* Co6RhNi [Pmm2]: DFT-PBEsol formation energy 0.02 eV per atom
* Ag3Ge [Pm-3m]: DFT-HSE06 formation energy 0.12 eV per atom